According to DFT-r2SCAN, Al8Ir2Cr (space group Immm, #71) has an elastic constant (C11) of 310 GPa, an elastic constant (C12) of 72.6 GPa, an elastic constant (C13) of 107 GPa, an elastic constant (C22) of 250 GPa, an elastic constant (C23) of 88.4 GPa and an elastic constant (C33) of 221 GPa.
At the DFT-r2SCAN level, Pd5Si (space group Cm, #8) shows an elastic constant (C46) of 6.7 GPa.
At the DFT-r2SCAN level, Cu2Ca3Ge4 (space group C2/m, #12) shows an elastic constant (C11) of 97.1 GPa, an elastic constant (C12) of 39.0 GPa, an elastic constant (C13) of 44.3 GPa, an elastic constant (C22) of 142 GPa, an elastic constant (C23) of 44.2 GPa and an elastic constant (C33) of 110 GPa.
According to r2SCAN+rVV10, C12H8MoN2O4Zn (space group P2_1/m, #11) (remark: elastically unstable) has an elastic constant (C46) of 3.5 GPa.